First-principles data

1. Ge1 O1 in Cmce: rev-vdW-DF2 formation energy -1.2 eV/atom [experiment: Ge1 O1 (phase not stated): formation enthalpy = -262 kJ/mol (298 K)]
2. Br1 Cu1 P1 Sb1 in P3m1: MACE-MPA-0+D3(BJ) (machine-learned potential) formation energy -0.2 eV/atom
3. ordered Au₂Ge₁.₅Si₁.₅ in P-6m2: DFT (PBE) formation energy 0.1 eV/atom
4. N1 Ta2 in I4₁/amd: PW91 (remark: doubtful: it includes the strain energy of another functional's geometry) formation energy -1.0 eV/atom [experiment: N1 Ta2 (hexagonal L'3, P63/mmc): formation enthalpy = -64.7 kcal/mol (298 K)]